Calculated properties

compound, case, theory, remark, electronic energy of the singlet relative to the triplet [eV]
gaseous MoCl4(OtBu)⁻, "triplet, anion of: (tert-butoxo)tetrachloromolybdenum", r2SCAN-D4//ωB97X-D3(BJ), "the singlet is spin-contaminated, so the true gap is probably about twice this", 0.38
gaseous CuF2⁺, "triplet, cation of: copper difluoride", r2SCAN-D4//ωB97X-D3(BJ), "the singlet is spin-contaminated, so the true gap is probably about twice this; a ground state's spin is unsure; an electronic state is unsure", 0.44
gaseous MoCl(CO)2⁻, "triplet, anion of: dicarbonylchloromolybdenum", r2SCAN-D4//ωB97X-D3(BJ), "the singlet is spin-contaminated, so the true gap may differ much", 0.12
gaseous PdH2, name: palladium dihydride, PBE0-D3(BJ)//ωB97X-D3(BJ), "the singlet is spin-contaminated, so the true gap may differ much; a species has a lower, rearranged form", 0.44